Ag₄AlTa (space group F4̄3m) was studied in r2SCAN+rVV10, where its energy of formation equals 0.6 eV/atom.
Within SevenNet-l3i5 (machine-learned potential), CaHfLa₂O₆ (space group R3) is found to have an energy of formation of -3.4 eV/atom.